Compound; Symmetry; System; Theory; Remark; Result
HBr adsorbed on α-cristobalite SiO2(101) with 4.9 Si-CH3 per nm²; -; coverage 0.61 per nm², intact; r²SCAN+rVV10; not checked against measurements; adsorption energy (negative if bound) -0.30 eV
zincblende aluminium antimonide; -; B atom occupying an Al lattice site, neutral charge state; r²SCAN; -; "distance from B to Sb (the 4 nearest Sb) 2.38 Å; stretching force constant between B and Sb (the 4 nearest Sb) 4.1 eV/Å²"
an adlayer of C6H6 on Ru(10-15); -; 1.69 nm² cell; optB88-vdW//rev-vdW-DF2; "not checked against measurements; at best metastable in rev-vdW-DF2; a forced packing, past saturation"; mean adsorption energy per adsorbate (negative if bound) (3.5 per nm²) -1.10 eV
rocksalt magnesia; -; Y atom occupying a Mg lattice site, q = +1; r²SCAN; such values missed their lab check; initial-state O 1s binding-energy shift from the perfect crystal (mean over 6 atoms 2.2 Å from the defect's centre) 0.79 eV
hexagonal tungsten monocarbide (WC); P-6m2; randomly distributed Cl_C substitutional defects, 6% of C sites, equivalent to 2.9 per 100 total lattice sites; LDA on PBEsol geometries; -; density of states at the Fermi level 0.14 states/(eV atom)
water-induced splitting of the Si–N linkage of Si(NHSiH₃)(OH)₂-NHSiH₃ (a molecular model of silicon nitride) in aqueous media; -; in neat water with 3 additional explicit waters, associative route; ωB97M-V/C-PCM//B3LYP-D4; this method missed its lab check; "Gibbs energy of the reactant complex relative to the separated reactants (25 °C) 13.4 kJ/mol; Gibbs energy of the first transition state relative to the separated reactants (Si-O forms and 2 H transfers, 25 °C) 98.6 kJ/mol; Gibbs energy of the first intermediate relative to the separated reactants (adduct, 25 °C) 97.7 kJ/mol; Gibbs energy of the second transition state relative to the separated reactants (H transfer, 25 °C) 98.2 kJ/mol; Gibbs energy of the second intermediate relative to the separated reactants (adduct, 25 °C) 29.8 kJ/mol; Gibbs energy of the product complex relative to the separated reactants (25 °C) -13.9 kJ/mol"
Ge(100)-(2×1):H with one H per dimer atom; -; reaction Ge-H* + SiH4 → Ge-SiH3* + H2, 1.28 nm² of surface per supercell; rev-vdW-DF2//r²SCAN+rVV10; "r2SCAN+rVV10 missed its lab check on barriers; other bonds change too"; "activation barrier (from the adsorbed state) 1.55 eV; transition-state energy (relative to the separated reactants) 1.35 eV"
neutral loss of NH₂ on electron ionization of gaseous HfCl(NH₂)₃ (products: HfCl(NH₂)₂⁺ + NH₂ + 2 e⁻); -; -; B2GP-PLYP-D3(BJ)//ωB97X-D3(BJ); not checked against measurements; thermochemical threshold energy at 0 K 11.06 eV
monolayer GeS (SnS type); -; zigzag strain: -2%, armchair axis: fixed, ions relaxed, initial structure: polar; LDA; not checked against measurements; "2D stress along the armchair axis (positive if tensile) -0.68 N/m; 2D stress along the zigzag axis (positive if tensile) -1.27 N/m"
surface decomposition of CH₃C(CH)OH* to CH₃C(CH)O* + H* on the Al termination of RuAl(100); -; -; r²SCAN+rVV10//rev-vdW-DF2; the same calculation in rev-vdW-DF2 missed its lab check; activation barrier from the adsorbed reactant 0.44 eV
rutile modification of TiO₂; -; (111) epi layer, imposed strain = 50% of the fully clamped value on RhO₂, sp. gr. C2/m; DD-PBE0 on r²SCAN+rVV10 geometries; "not checked against measurements; its symmetry isn't settled"; calculated band gap 3.0 eV
OH-terminated amorphous Ta₂O₅ (4.7 OH nm⁻²); -; reaction MoOF4 → MoOF3* + F*, 1.27 nm² of surface per supercell; ωB97M-V//r²SCAN+rVV10; "r2SCAN+rVV10 missed its lab check on barriers; includes a surface proton's move; one patch of a glass that a learned potential made; the slab has a lower form"; activation barrier (from the adsorbed state) 0.42 eV
cubic platinum (Pt); Fm-3m; atomic H adsorbate on the (111)-oriented surface, step-bound H* with 2 Pt of the edge row in its first shell, 1 H* per 8.3 Å of close-packed B step (triangular microfacet), unreconstructed vicinal (332), 12.8 Å terraces; PBEsol; -; "height above the unrelaxed step edge 0.88 Å; offset from the unrelaxed step edge towards the lower terrace 0.15 Å; shortest H-Pt distance 1.74 Å"
B + Ne system (two neutral atoms in free space); -; lowest electronic state found, relative to the separated-atom limit; scalar-relativistic r²SCAN; not checked against measurements; "interaction energy (0.05 Å apart) 10370.5 eV; interaction energy (0.07 Å apart) 6648.7 eV; interaction energy (0.1 Å apart) 3992.2 eV; interaction energy (0.125 Å apart) 2815.0 eV; interaction energy (0.15 Å apart) 2069.7 eV; interaction energy (0.2 Å apart) 1223.0 eV"
trigonal RhGe₄; P3₁21; r²SCAN geometry; r²SCAN + Boltzmann transport with a constant mean free path; "this method missed its lab check; so anisotropic that a polycrystal's value can lie far from the mean"; "ordinary weak-field Hall coefficient at 295 K (negative if electron-like) (field along a) 7.25 ×10⁻¹⁰ m³/C; ordinary weak-field Hall coefficient at 295 K (negative if electron-like) (field along c) 22.5 ×10⁻¹⁰ m³/C; ordinary weak-field Hall coefficient at 295 K (negative if electron-like) (averaged over directions) 12.3 ×10⁻¹⁰ m³/C"
cubic carbon (C); Fd-3m; B interstitial, most stable geometry for each charge state; HSE06; a doubtful state; "relaxation volume (charge 0) 11.3 Å³; slope of the formation energy with tensile biaxial strain in the (001) plane (charge 0, minimum over orientations) -724 meV/%; slope of the formation energy with tensile biaxial strain in the (001) plane (charge 0, maximum over orientations) -338 meV/%; slope of the formation energy with tensile strain under uniaxial stress along [110] (charge 0, minimum over orientations) -502 meV/%; slope of the formation energy with tensile strain under uniaxial stress along [110] (charge 0, maximum over orientations) -148 meV/%"
gaseous TiFCl2⁻; -; triplet, anion of: dichlorofluorotitanium; ωB97X-D3(BJ); -; "Hirshfeld charge on the Ti atom 0.17 e; Hirshfeld charge on the F atom -0.35 e; Hirshfeld charge on each Cl atom -0.41 e; Hirshfeld spin population on the Ti atom 1.89; Hirshfeld spin population on the F atom 0.01; Hirshfeld spin population on each Cl atom 0.05"
anatase TiO2; I41/amd; Pt on Ti's site, with the pure elements as reservoirs; HSE06; "a hybrid suits this metal reservoir poorly; not checked against measurements"; formation energy with Fermi level at valence band top (charge -2) 15.88 eV
tetragonal tungsten silicide (WSi₂); I4/mmm; free-standing (110) nanofilm (thickness 0.23 nm), 1 monolayer, 300 K, transport along [1-1-1]; PBEsol on rescaled r²SCAN geometries; not checked against measurements; "ballistic conductance per width 5.08 G₀/nm; ballistic conductance per cross-sectional area 1.73 ×10¹⁵ S/m²; ratio to the bulk's ballistic conductance per area 10.3; ratio to the bulk's conductivity (at the same constant relaxation time) 12.6; share of the ballistic conductance in the majority spin channel 40 %"
gaseous GaMe(NHtBu); -; name: (tert-butylamido)(methyl)gallium; binary-encounter-Bethe (BEB) theory on Hartree-Fock orbitals with an ωB97M-V threshold; not checked against measurements; "total electron-impact ionization cross section at 50 eV 17.8 Å²; total electron-impact ionization cross section at 70 eV 18.9 Å²; total electron-impact ionization cross section at 100 eV 18.4 Å²; total electron-impact ionization cross section at 200 eV 14.7 Å²; total electron-impact ionization cross section at 500 eV 8.83 Å²; total electron-impact ionization cross section at 1000 eV 5.44 Å²"
V_O defect in the interface region of a-HfO₂ on a-InGaZnO₄; -; 0.7 Å from interface 1 in a-InGaZnO₄, coordinated by 1 Hf, 1 In and 1 Zn; HISS; "one site in one model; shallow levels aren't counted; a nearby site is lower; a lower state of another sort isn't counted; a lower structure may be missing"; "stable charge with the Fermi level at the VBM of amorphous InGaZnO4 2 e; stable charge with the Fermi level at the CBM of amorphous InGaZnO4 0.00 e"
transition state of the gas-phase reaction CoCp(CO) + Si(OH)(OSiH3)3 → CoH(OSi(OSiH3)3)Cp(CO); -; "singlet path; second reactant: a molecular model of a lone silanol; surface modeled: silica"; ωB97X-D3(BJ); -; "magnitude of the imaginary frequency 1247 cm-1; total Hirshfeld charge on the first reactant's atoms 0.22 e"
gas-phase reaction WCl5 + Si(OCH3)(OSiH3)3 → W(CH3O)Cl4 + SiCl(OSiH3)3; -; "second reactant: a molecular model of a methoxy group; surface modeled: silica"; PBE0-D3(BJ)//ωB97X-D3(BJ); "not checked against measurements; strong spin-orbit coupling is left out"; reaction enthalpy at 298 K -25.3 kJ/mol
bare Mo(110); -; "reaction [C5H7O2]* + Mo(PhEt)2 → [C5H7O2]Mo(PhEt)* + PhEt (Mo(PhEt)2 = bis(ethylbenzene)molybdenum) at a full inhibitor layer of acetylacetone (enol) (bound by Hacac → C5H7O2* + ½ H2; 3.3 per nm²), less one molecule per cell,, 1.54 nm² cell"; optB88-vdW//r²SCAN+rVV10; "not checked against measurements; from a constrained structure, not a true saddle"; "transition-state energy (relative to the separated reactants) 0.94 eV; activation barrier (from the adsorbed state) 2.05 eV"
aminated monoclinic HfO2(001), with 3.8 bridging NH2 and 3.8 bridging OH per nm²; -; reaction aniline → NHPh* + H* (by N-H scission), 1.06 nm² cell, gas at 10 Pa; transition-state theory on HSE06-D3(BJ)//r²SCAN+rVV10; "r2SCAN+rVV10 missed its lab check on sticking probabilities; the slab has a lower form; with estimated vibrations"; log10 of the rate constant of the reaction from the adsorbed state in s⁻¹ (250 °C) 5.8
gas-phase reaction Ru(Me-amd)3 + H2O → Ru(OH)(Me-amd)2 + HMe-amd; -; Me-amd: N,N'-dimethylacetamidinato; transition-state theory on PBE0-D3(BJ); "not checked against measurements; the saddle lies below the separated products; the barrier from the reactants' complex may be much higher"; "log10 of the rate per molecule in s⁻¹ under 100 Pa of the co-reactant (200 °C) -1.8; log10 of the rate per molecule in s⁻¹ under 100 Pa of the co-reactant (300 °C) -0.4; log10 of the rate per molecule in s⁻¹ under 100 Pa of the co-reactant (400 °C) 0.1"
As in place of one Si atom in the top plane of the Ru/Si-terminated CsCl-type RuSi(110) surface; -; -; rev-vdW-DF2; -; "height of As above the clean surface's top atoms 0.60 Å; displacement of As from the lattice site 0.60 Å; distance from As to the nearest Ru 2.61 Å; distance from As to the nearest Si 2.99 Å; Bader charge of As -0.05 e; largest displacement of a host atom 0.07 Å"
Si–N scission of a water-solvated silicon nitride cluster (Si(OH)₃-NHSi(OH)₃) by HF in combination with the H₃O⁺ cation; -; microsolvated by 3 additional H2O, c(preassociated etchant) = 1 mol/L, associative path; ωB97M-V/SMD//B3LYP-D4; "this method missed its lab check; the change with temperature is unreliable; ωB97M-V's Si-N barriers are far below those from measured etch rates"; "Gibbs energy barrier at 80 °C (largest rise from the reactants or any minimum reached first) 29.4 kJ/mol; log10 of the Eyring rate per bond in s⁻¹ (80 °C, 1 mol/L of preassociated etchant) 8.5"
aqueous Al–Sb oxidation reaction between Br₂ and the Al(OH)₂(H₂O)–SbH₂ molecular cluster model of AlSb; -; 3 additional explicit water molecules, 1 M etchant, single-step oxidation; PBE0-D3(BJ)/SMD//B3LYP-D4; "this method missed its lab check; the metal has fewer neighbors than in many solids, so may react far more easily than its film; the metal may hold too few waters; ωB97M-V's barriers on metals are below measured ones"; "Gibbs energy barrier at 25 °C (largest rise from the reactants or any minimum reached first) 32.3 kJ/mol; log10 of the Eyring rate per bond in s⁻¹ (25 °C, 1 mol/L of etchant) 7.1"
ZrCpCl adsorbed on Si-terminated ZrSi2(021) (axes c < a < b); -; -; rev-vdW-DF2; -; "net Bader charge on the adsorbate 0.48 e; work function change on adsorption (one adsorbate per 0.92 nm²) -0.74 eV; highest harmonic wavenumber of the adsorbate 3156 cm-1"
In-doped SiGe (F-43m, 3.7×10²⁰ cm⁻³, 1.56% of Ge sites substituted); -; ordered-alloy model, periodic arrangement of neutral dopant atoms, cell size and shape as in the undoped r2SCAN bulk; r²SCAN; the same calculation in HSE06 missed its lab check; change from spin-orbit coupling in the optical effective mass (undoped host with as many holes in rigid bands) 14 %
β-Si₃N₄(0001) surface with 6.0 NH₂ and 6.0 NH groups per nm²; -; "N atom (in C7H14HfN3; bonded to H, N and Hf; accepting an H bond from N) of the adsorbed product of the step N-Hf(C5H5)(NMe2)2* + N2H4 → N-Hf(C5H5)(NMe2)(NHNH2)* + HNMe2 (earlier: HfCp(NMe2)3 binds at N-H and loses NMe2 as HNMe2), adsorbate coverage of 0.67 per nm²"; r²SCAN+rVV10; the product may have lower forms; "bond length N-H 1.01 Å; bond length N-N 1.43 Å; bond length N-Hf 2.07 Å; hydrogen-bond length from H to its acceptor (accepted from N) 2.27 Å; height above the adsorbate-free surface's top heavy atom 2.6 Å"